Calculations on Ag2PtF6 (space group R-3) (+1.5% shear strain between [1-100] and [0001]) with DFT (r2SCAN) yield a nearest-neighbor distance averaged over all atoms of 2.055 angstrom, a minimum first-shell distance around Ag of 2.432 angstrom and a largest Ag–ligand distance in the first coordination shell of 2.641 angstrom.
Calculations on A15 AuNb₃ (+3% biaxial strain parallel to (111), zero out-of-plane strain) with DFT (r2SCAN) yield a nearest-neighbor distance averaged over all atoms of 2.737 angstrom, a minimum first-shell distance around Nb of 2.661 angstrom and a largest Nb–ligand distance in the first coordination shell of 3.328 angstrom.